First-principles data

Crystal & System & Theory & Remark & Minimum harmonic wavenumber among the band's modes [1/cm] & Harmonic wavenumber of the highest mode in the band [1/cm] \\
\hline
α-cristobalite SiO2(101) with 4.9 single silanols per nm² & band of the rock of CH3 bonded to C (mixed with the C-C stretch of CH3 bonded to C; the 2nd highest in wavenumber of 3 such; 2 modes per cell) at the reacting site after the step O-HfCl3* + iPrOH → O-HfCl2(OiPr)* + HCl (earlier: HfCl4 binds at O-H and loses Cl as HCl), 1.6 nm² cell & r2SCAN+rVV10 & such values missed their lab check in r2SCAN+rVV10; the product may have lower forms & 924 & 939 \\